## hydroxylated monoclinic HfO2(-111), with 2.3 terminal OH and 2.3 bridging OH per nm², band of the torsion of OH bonded to Hf (mixed with the Hf-O stretch of OH bonded to Hf; one mode per cell) at the reacting site before the step O-H* + SiMe2(NMe2)2 → O-SiMe2(NMe2)* + HNMe2, 1.3 nm² cell
GGA-PBEsol results
remark: such values missed their lab check in r2SCAN+rVV10
ν̃_harm: 537 cm⁻¹

## amorphous SiO2 with 4.1 OH per nm², reaction Ru(dmbd)(CO)3 → Ru(dmbd)(CO)2* + CO (Ru(dmbd)(CO)3 = tricarbonyl(2,3-dimethylbutadiene)ruthenium) at a full inhibitor layer of butylphosphonic acid (bound by BuPO3H2 + OH* → PC4H10O3* + H2O; 3.4 per nm²), less one molecule per cell,, 1.45 nm² cell, gas at 10 Pa
transition-state theory on r2SCAN+rVV10 results
remark: not checked against measurements; a spectator ligand has slipped on or left its metal; from a constrained structure, not a true saddle; one patch of a glass that a learned potential made; the constraint may raise the top; the slab has a lower form; the true top may be higher; with estimated vibrations
log10 of net reaction events per site per second at 150 °C, disregarding competing reactions: -26.7
log10 of net reaction events per site per second at 250 °C, disregarding competing reactions: -21.8
log10 of net reaction events per site per second at 350 °C, disregarding competing reactions: -18.4

## non-crystalline InGaZnO₄, In atom (bonded to 4 O and 1 H; to 5 O without the defect; 2.41 Å from the defect) at an O vacancy holding one H (charge +1; as H on metal; the missing O was bonded to 1 In, 1 Ga and 1 Zn; nearest metals Ga at 1.8 Å, Zn at 2.1 Å, In at 2.4 Å, Zn at 3.0 Å and Ga at 3.5 Å)
r²SCAN results
remark: such values missed their lab check, which had only other elements; a learned potential made the glass; includes a lasting rearrangement of the glass
¹¹⁵In quadrupole coupling C_Q (eQV_zz/h): -342 MHz
η (EFG): 0.57

## bare Ru(0001) slab, reaction MoO2Cl2 → MoO2Cl* + Cl* at a full inhibitor layer of pyridine (bound by pyridine → pyridine*; 2.5 per nm²), lateral cell area 1.57 nm², under 10 Pa of gas
transition-state theory on r2SCAN+rVV10 results
remark: not checked against measurements; a lower path may exist; from a constrained structure, not a true saddle; the inhibitors move aside, over an unknown barrier; the top may be a constrained point on the way into the layer; with estimated vibrations
Arrhenius activation energy at 400 °C, relative to the adsorbed state: 1.72 eV
base-10 logarithm of the Arrhenius A factor for reaction from the adsorbed precursor state in s⁻¹ at 400 °C: 13.1
log10 k_fwd (k_fwd in s⁻¹, adsorbed reactant) at 400 °C: 0.2
lg(k_rev/s⁻¹), T = 400 °C: -5.0
log10 of the reaction probability per impingement at T = 400 °C: -0.2